At the optB86b-vdW level, WRuPtNi (Pmmm) (remark: doubtful: it includes the strain energy of another functional's geometry) shows an energy relative to the composition-weighted average of WRu2Ni and WPt2Ni in their P4/mmm forms of -75.42 meV atom⁻¹.